Simulation summary

At the r²SCAN+rVV10 level, BaNb2O6 (space group Pmma) shows a ΔHf of -3.13 eV/atom. According to DFT-PBEsol, Mo2SbS2 (space group P2_1/m) has a ΔHf of -0.62 eV/atom.